Calculated properties

- monoclinic Fe2Ni5 (C2/m), +4.5% biaxial strain parallel to (001): DFT (PBE) electronic DOS in a window of about ±0.2 eV centered on the Fermi energy 1.084 states/eV per atom, electron spin polarization in an energy window around E_F -69.37 %, maximum atom-resolved spin moment 2.817 Bohr magnetons